compound & theory & remark & excess energy of the Ru_Ir–V_Ir defect complex over the most favorable Ru state there [eV] \\
\hline
Ru diffusion in bulk fcc Ir & RPBE & the same calculation in r2SCAN missed its lab check; not relaxed in its magnetic state & 1.57 \\